Simulation summary

According to DFT (PBEsol), Sr2GeO4 [Fddd] (+0.8% uniaxial strain along [100]) has a total energy per atom referenced to zero strain of 0.312 meV/atom and a uniaxial stress (tension positive) of 0.932 GPa. At the PET-OMat-S (machine-learned potential) level, brunogeierite (GeFe$_2$O$_4$) (-3% biaxial strain in the (111) plane) shows a total energy per atom referenced to zero strain of 15.21 meV/atom and a ⟨σ$_∥$⟩ (tension positive) of -7.630 GPa. At the DFT (r2SCAN) level, ordered In$_{0.875}$Al$_{0.125}$Sb [Amm2] (-3% uniaxial strain along [010]) shows a total energy per atom referenced to zero strain of 6.501 meV/atom and a uniaxial stress (tension positive) of -2.044 GPa. At the MEAM (force field) level, Fe$_7$Mn [I4/mmm] (+5.4% shear strain between [100] and [001]) shows a total energy per atom referenced to zero strain of 12.45 meV/atom and a shear stress of 6.277 GPa. At the PET-OMat-S (machine-learned potential) level, LaTiNi2Ge2 [P-3m1] (+2% biaxial strain in the (0001) plane) shows a total energy per atom referenced to zero strain of 10.45 meV/atom and a ⟨σ$_∥$⟩ (tension positive) of 4.642 GPa. According to DFT (r2SCAN), a sheet of indium monoselenide (-0.8% uniaxial strain along a shortest lattice vector) has a total energy per atom referenced to zero strain of 0.405 meV/atom and a uniaxial membrane stress (negative in compression) of -0.440 N/m. According to r2SCAN+D3(BJ), ScSiSe$_3$ [R-3] (+3% biaxial strain in the (0001) plane) has a total energy per atom referenced to zero strain of 16.24 meV/atom and a ⟨σ$_∥$⟩ (tension positive) of 3.524 GPa. According to MACE-MPA-0 (machine-learned potential), AlSiSb [P3m1] (-1.5% biaxial strain in the (11-20) plane) has a total energy per atom referenced to zero strain of 4.021 meV/atom and a ⟨σ$_∥$⟩ (tension positive) of -1.635 GPa. At the MACE-MPA-0 (machine-learned potential) level, CdZn2SeTe2 [P3m1] (+1.5% uniaxial strain along [11-20], other dimensions held) shows a total energy per atom referenced to zero strain of 1.424 meV/atom and a uniaxial stress (tension positive) of 0.999 GPa. At the PET-MAD-S 1.6 (machine-learned potential) level, HfTi3Si2Ge2 [Pm] (+0.5% uniaxial strain along [001]) shows a total energy per atom referenced to zero strain of 0.202 meV/atom and a uniaxial stress (tension positive) of 0.800 GPa. At the PET-MAD-S 1.6 (machine-learned potential) level, NiZr$_3$O [Cmcm] (-0.5% uniaxial strain along [100]) shows a total energy per atom referenced to zero strain of 0.242 meV/atom and a uniaxial stress (tension positive) of -0.938 GPa. According to DFT (PBEsol), C40 CrSi2 [P6222] (+1% uniaxial strain along [11-20]) has a total energy per atom referenced to zero strain of 1.374 meV/atom and a uniaxial stress (tension positive) of 3.858 GPa. According to hybrid DFT (HSE06), YPd5Al4 [P4/mmm] (-1.5% uniaxial strain along [100]) (remark: doubtful: differences from other cells or methods may come from unequal k-meshes, smearings or other settings) has a total energy per atom referenced to zero strain of 0.619 meV/atom and a uniaxial stress (tension positive) of -1.039 GPa. According to PET-MAD-S 1.6 (machine-learned potential), Sn2Ge3Se5 [Immm] (+3% biaxial strain in the (001) plane, other dimensions held) has a total energy per atom referenced to zero strain of 16.68 meV/atom and a ⟨σ$_∥$⟩ (tension positive) of 3.448 GPa. According to MACE-MPA-0+D3(BJ) (machine-learned potential), HfCs$_2$Br$_5$I [I4mm] (+1% biaxial strain in the (110) plane) has a total energy per atom referenced to zero strain of 0.571 meV/atom and a ⟨σ$_∥$⟩ (tension positive) of 0.234 GPa. At the DFT (PBEsol) level, ZnIn4P4Se [R3m] (+2.4% biaxial strain in the (0001) plane) shows a total energy per atom referenced to zero strain of 11.47 meV/atom and a ⟨σ$_∥$⟩ (tension positive) of 3.020 GPa.